rhombohedral elemental antimony in R-3m, No. 166 by HSE06 hybrid DFT => calculated band gap 0.0 eV [lab value: Sb (amorphous): band gap 0.1 eV]
AuI4Li2Na in I-42m, No. 121 by WC => elastic tensor component C13 18.13 GPa, elastic tensor component C33 18.52 GPa, elastic tensor component C44 5.04 GPa, VRH Poisson's ratio 0.447, polycrystalline longitudinal elastic wave velocity vl 2.194 km s⁻¹, transverse sound velocity vt of the polycrystalline aggregate 0.682 km s⁻¹
Sc2TiZn6 in P6/mmm, No. 191 by DFT (PBEsol) => net spin moment 0.0 μB per atom
In2P2S2SeTe5 in P1, No. 1, +1% uniaxial strain along [010], other dimensions held by r2SCAN meta-GGA => calculated lowest direct bandgap 0.997 eV